Simulation summary

According to r2SCAN+U, KLi₃Fe(C₂O₄)₃ in C2/c, monoclinic has an electrons per atom (filled shells, K 3p) of 6.0, a band centre from the valence band top (filled shells, K 3p) of -13.37 eV, an electrons per atom (filled shells, Fe 3d) of 6.2, a band centre from the valence band top (filled shells, Fe 3d) of -3.16 eV, an electrons per atom (filled shells, C 2p) of 1.4 and a band centre from the valence band top (filled shells, C 2p) of -6.89 eV.
According to DFT (r2SCAN), CsRh(HF2)F4 in P-1 has an electrons per atom (filled shells, Cs 5p) of 6.0, a band centre from the valence band top (filled shells, Cs 5p) of -5.60 eV, an electrons per atom (filled shells, Rh 4d) of 6.7, a band centre from the valence band top (filled shells, Rh 4d) of -3.21 eV, an electrons per atom (filled shells, H 1s) of 0.3 and a band centre from the valence band top (filled shells, H 1s) of -8.56 eV.
According to DFT (r2SCAN), NaNbO₃ in Pm-3m, cubic has an electrons per atom (filled shells, Nb 4d) of 2.5, a band centre from the valence band top (filled shells, Nb 4d) of -3.88 eV, an electrons per atom (filled shells, O 2p) of 4.9 and a band centre from the valence band top (filled shells, O 2p) of -2.37 eV.
At the r2SCAN+rVV10 level, C₆H₁₀BF₄N₃O₂ in P2₁, monoclinic shows an electrons per atom (filled shells, O 2p) of 4.7, a band centre from the valence band top (filled shells, O 2p) of -2.52 eV, an electrons per atom (filled shells, N 2p) of 3.7, a band centre from the valence band top (filled shells, N 2p) of -6.58 eV, an electrons per atom (filled shells, F 2p) of 5.6 and a band centre from the valence band top (filled shells, F 2p) of -4.25 eV.